Formula  Case  Method  Remark  Result
the aqueous cleavage of the Si-Si bond of SiH2-SiH2 in the ring SiH2(SiH2)3 (a cluster model of amorphous silicon) by HF  3 further explicit waters, etchant at 1 mol/L, associative path  ωB97M-V/SMD//B3LYP-D4  this method missed its lab check  reactant complex (RC) electronic energy relative to infinitely separated reactants -21.8 kJ/mol; ΔEel(separated reactants → TS1, Si–F formation + 2 H transfers) 20.2 kJ/mol; ΔE_elec of the first intermediate (adduct) vs. separated reactants 19.2 kJ/mol; electronic energy of transition state 2, where the silicon–silicon bond breaks, relative to infinitely separated reactants 22.5 kJ/mol; electronic energy of the second intermediate (bond cleaved, new group on the central atom) relative to the separated reactants 13.5 kJ/mol; electronic energy of TS3 (2 H transfers) relative to the separated reactants 13.1 kJ/mol
cleavage of the Si–O bond in SiF3-OH by aqueous H3PO4  with 3 extra explicit water molecules and 1 M etchant, via an associative route  ωB97M-V/SMD//B3LYP-D4  this method missed its lab check  reactant complex (RC) electronic energy relative to infinitely separated reactants -39.1 kJ/mol; ΔE_elec of the first intermediate (adduct) vs. separated reactants -56.3 kJ/mol; electronic energy change from the separated reactants to the second transition state, in which a new Si–O bond is formed -36.0 kJ/mol; INT2 (adduct) electronic energy relative to infinitely separated reactants -52.2 kJ/mol; electronic energy of TS3 (H transfer) relative to the separated reactants -48.1 kJ/mol; ΔE(IM3, adduct) relative to separated reactants -67.4 kJ/mol
aqueous-phase hydrolytic Si–Cl bond scission facilitated by H3PO4 in the Si(SiH3)3–Cl cluster representing a halogen-etched Si surface  with 3 extra explicit water molecules and 1 M etchant, via an associative route  ωB97M-V/SMD//B3LYP-D4  this method missed its lab check  reactant complex (RC) electronic energy relative to infinitely separated reactants -34.4 kJ/mol; ΔE‡_el (separated reactants → TS1, Si-O bond formation) -29.0 kJ/mol; adduct-intermediate electronic energy measured from the reactants at infinite separation -33.5 kJ/mol; electronic energy ΔEel of the second TS (H transfer with rupture of the Si–Cl bond) referenced to the infinitely separated reactants -22.9 kJ/mol; product complex (PC) electronic energy relative to infinitely separated reactants -38.9 kJ/mol
aqueous Si–Si hydrolysis of the silicon model cluster Si(SiH3)2(OH)–SiH3  3 additional explicit water molecules, pure water, associative mechanism  ωB97M-V/SMD//B3LYP-D4  this method missed its lab check  reactant complex (RC) electronic energy relative to infinitely separated reactants -33.4 kJ/mol; ΔEel(separated reactants → TS1, Si–O formation + 2 H transfers) 48.1 kJ/mol; adduct-intermediate electronic energy measured from the reactants at infinite separation 41.7 kJ/mol; electronic energy of the second transition state relative to the separated reactants (Si-Si breaks and 2 H transfers) 61.9 kJ/mol; product complex (PC) electronic energy relative to infinitely separated reactants -113.9 kJ/mol
aqueous wet-etch step in which two HF together break the Si-O bond of the SiO2 model Si(OH)F2-OSiH3  explicit solvation by 3 extra waters, 1 molar etchant in preassociated form, associative channel  ωB97M-V/SMD//B3LYP-D4  this method missed its lab check  reactant complex (RC) electronic energy relative to infinitely separated reactants -29.3 kJ/mol; ΔE‡_el (separated reactants → TS1, Si-F bond formation) -26.9 kJ/mol; ΔE_elec of the first intermediate (adduct) vs. separated reactants -56.9 kJ/mol; ΔE_elec of transition state TS2 (2-fold H transfer) vs. separated reactants -27.1 kJ/mol; INT2 (adduct) electronic energy relative to infinitely separated reactants -31.5 kJ/mol; electronic energy of TS3 (4 H transfers) relative to the separated reactants -25.8 kJ/mol
aqueous cleavage of the Si-O bond of Si(OH)3-OSiH3 (a cluster model of SiO2) by water (helped by acetic acid)  with 3 extra explicit water molecules and 1 M etchant, via an associative route  ωB97M-V/SMD//B3LYP-D4  this method missed its lab check  reactant complex (RC) electronic energy relative to infinitely separated reactants -53.4 kJ/mol; ΔE‡_el (separated reactants → TS1, Si-O bond formation) -7.8 kJ/mol; ΔE_elec of the first intermediate (adduct) vs. separated reactants -19.6 kJ/mol; Eel(TS2, H transfer) − Eel(separated reactants) 9.7 kJ/mol; INT2 (adduct) electronic energy relative to infinitely separated reactants 4.0 kJ/mol; electronic energy of TS3 (H transfer) relative to the separated reactants 8.7 kJ/mol
aqueous-phase scission of the Si-C linkage by F⁻ in the Si(CH3)3-CH3 cluster representing a low-κ organosilicate dielectric  reactants plus 3 explicit H2O, etchant conc. 1 M, direct non-adduct route  ωB97M-V/SMD//B3LYP-D4  this method missed its lab check  reactant complex (RC) electronic energy relative to infinitely separated reactants -24.5 kJ/mol; electronic energy of the transition state relative to the separated reactants (Si-F forms, Si-C breaks and 2 H transfers) 135.8 kJ/mol; product complex (PC) electronic energy relative to infinitely separated reactants -53.0 kJ/mol
aqueous In(OH)2(H2O)-OIn(OH)2(H2O) + H2SO4 reaction (In–O cleavage, In2O3 cluster model)  with 3 extra waters treated explicitly, 1 mol L⁻¹ preassembled etchant, metal first coordinates the incoming group  ωB97M-V/SMD//B3LYP-D4  this method missed its lab check; includes the metal's uptake of water; the metal may hold too few waters; forms with a further bridge, which can be much lower, were left out  reactant complex (RC) electronic energy relative to infinitely separated reactants -209.9 kJ/mol; ΔE‡_el (separated reactants → TS1, In-O bond formation) -198.1 kJ/mol; relative electronic energy of IM1 with the bond uncleaved and a new non-water group on the metal center (separated reactants as zero) -241.0 kJ/mol; ΔE_elec of transition state TS2 (2-fold H transfer) vs. separated reactants -184.2 kJ/mol; IM2 electronic energy vs. isolated reactants (non-water ligand added to metal, target bond unbroken) -195.1 kJ/mol; electronic energy of TS3 (In-O bond cleavage) relative to the separated reactants -177.1 kJ/mol
the aqueous cleavage of the Si-Si bond of SiF-Si across the dimer of a nine-atom cage cut from Si(100) and capped with H (a cluster model of silicon) by OH⁻  3 further explicit waters, etchant at 1 mol/L, associative path  ωB97M-V/SMD//B3LYP-D4  this method missed its lab check  reactant complex (RC) electronic energy relative to infinitely separated reactants -25.5 kJ/mol; electronic energy of the first saddle point (Si–O bond making with H transfer) relative to the separated-reactant asymptote -19.9 kJ/mol; ΔE_elec of the first intermediate (adduct) vs. separated reactants -103.5 kJ/mol; electronic energy of transition state 2, where the silicon–silicon bond breaks, relative to infinitely separated reactants -89.3 kJ/mol; electronic energy of the second intermediate (bond cleaved, new group on the central atom) relative to the separated reactants -104.5 kJ/mol; electronic energy of TS3 (H transfer) relative to the separated reactants -71.6 kJ/mol
HF/HCl-induced Ge–Si scission in Ge(SiH3)(OH)2-SiH3 (a cluster mimicking SiGe) in aqueous medium  explicit solvation by 3 extra waters, 1 molar etchant in preassociated form, associative channel  ωB97M-V/SMD//B3LYP-D4  this method missed its lab check  reactant complex (RC) electronic energy relative to infinitely separated reactants -64.0 kJ/mol; electronic energy of the first saddle point (Ge–F bond making with H transfer) relative to the separated-reactant asymptote -45.1 kJ/mol; adduct-intermediate electronic energy measured from the reactants at infinite separation -76.9 kJ/mol; electronic energy ΔEel of the second TS (H transfer with rupture of the Ge–Si bond) referenced to the infinitely separated reactants 90.9 kJ/mol; product complex (PC) electronic energy relative to infinitely separated reactants -91.8 kJ/mol
the aqueous cleavage of the Si-O bond of Si(OH)3-OZr(OH)3 (a cluster model of a silicate of Zr) by water (helped by H3PO4)  3 further explicit waters, etchant at 1 mol/L, associative path  ωB97M-V/SMD//B3LYP-D4  this method missed its lab check; includes the metal's uptake of water; the metal may hold too few waters; forms with a further bridge, which can be much lower, were left out  reactant complex (RC) electronic energy relative to infinitely separated reactants -159.5 kJ/mol; ΔE‡_el (separated reactants → TS1, Si-O bond formation) -83.7 kJ/mol; ΔE_elec of the first intermediate (adduct) vs. separated reactants -92.6 kJ/mol; Eel(TS2, H transfer) − Eel(separated reactants) -87.1 kJ/mol; INT2 (adduct) electronic energy relative to infinitely separated reactants -94.7 kJ/mol; electronic energy of TS3 (Si-O bond cleavage) relative to the separated reactants -81.1 kJ/mol
F⁻-induced scission of the Ge-H bond of GeH(GeH3)F-H (a Ge model cluster) in water  with 3 extra explicit water molecules and 1 M etchant, via an associative route  ωB97M-V/SMD//B3LYP-D4  this method missed its lab check  reactant complex (RC) electronic energy relative to infinitely separated reactants -27.4 kJ/mol; adduct-intermediate electronic energy measured from the reactants at infinite separation -50.9 kJ/mol; electronic energy of transition state 2, where the germanium–hydrogen bond breaks and hydrogen is transferred, relative to infinitely separated reactants 103.5 kJ/mol; product complex (PC) electronic energy relative to infinitely separated reactants -47.3 kJ/mol
aqueous cleavage of the Si-C bond of Si(OH)3-CH2SiH3 (a cluster model of SiC or SiCO) by water (helped by ethylenediamine)  with 3 extra explicit water molecules and 1 M etchant, via an associative route  ωB97M-V/SMD//B3LYP-D4  this method missed its lab check  reactant complex (RC) electronic energy relative to infinitely separated reactants -56.4 kJ/mol; electronic energy of the first saddle point (Si–O bond making with H transfer) relative to the separated-reactant asymptote -2.4 kJ/mol; adduct-intermediate electronic energy measured from the reactants at infinite separation -29.2 kJ/mol; electronic energy ΔEel of the second TS (H transfer with rupture of the Si–C bond) referenced to the infinitely separated reactants 51.5 kJ/mol; product complex (PC) electronic energy relative to infinitely separated reactants -134.9 kJ/mol
the aqueous cleavage of the Si-Si bond of Si(SiH3)(OH)2-SiH3 (a cluster model of silicon) by HF2⁻ with NH4⁺  3 further explicit waters, etchant at 1 mol/L, its parts already together, associative path  ωB97M-V/SMD//B3LYP-D4  this method missed its lab check  reactant complex (RC) electronic energy relative to infinitely separated reactants -45.9 kJ/mol; ΔE‡_el (separated reactants → TS1, Si-F bond formation) -13.6 kJ/mol; adduct-intermediate electronic energy measured from the reactants at infinite separation -29.6 kJ/mol; electronic energy of the second transition state relative to the separated reactants (Si-Si breaks and H transfer) -0.1 kJ/mol; product complex (PC) electronic energy relative to infinitely separated reactants -165.1 kJ/mol
splitting of TaO(OH)2-OTaO(OH)2 (model cluster for Ta2O5) at its Ta–O bond by the HF2⁻ anion together with the NH4⁺ cation in aqueous medium  with 3 extra waters treated explicitly, 1 mol L⁻¹ preassembled etchant, metal first coordinates the incoming group  ωB97M-V/SMD//B3LYP-D4  this method missed its lab check; includes the metal's uptake of water; the metal may hold too few waters; forms with a further bridge, which can be much lower, were left out  reactant complex (RC) electronic energy relative to infinitely separated reactants -132.8 kJ/mol; ΔE‡_el (separated reactants → TS1, Ta-F bond formation) -127.2 kJ/mol; relative electronic energy of IM1 with the bond uncleaved and a new non-water group on the metal center (separated reactants as zero) -189.2 kJ/mol; electronic energy change from the separated reactants to the second transition state, in which a new Ta–F bond is formed -168.2 kJ/mol; IM2 electronic energy vs. isolated reactants (non-water ligand added to metal, target bond unbroken) -245.6 kJ/mol; electronic energy of TS3 (3 H transfers) relative to the separated reactants -172.3 kJ/mol
the aqueous cleavage of the Si-Ge bond of Si(SiH3)2(OH)-GeH3 (a cluster model of SiGe) by F⁻  3 further explicit waters, etchant at 1 mol/L, associative path  ωB97M-V/SMD//B3LYP-D4  this method missed its lab check  reactant complex (RC) electronic energy relative to infinitely separated reactants -48.6 kJ/mol; ΔE‡_el (separated reactants → TS1, Si-F bond formation) -25.8 kJ/mol; ΔE_elec of the first intermediate (adduct) vs. separated reactants -47.5 kJ/mol; electronic energy of the second intermediate (bond cleaved, new group on the central atom) relative to the separated reactants -46.4 kJ/mol; electronic energy of TS3 (H transfer) relative to the separated reactants -7.9 kJ/mol; product complex (PC) electronic energy relative to infinitely separated reactants -98.9 kJ/mol